Simulation summary

| Compound | Space group | Method | DOS near E_F (about ±0.4 eV) [states/eV per atom] |
|---|---|---|---|
| Ni7HfAs2 | I4/mmm, no. 139 | optB86b-vdW | 0.470 |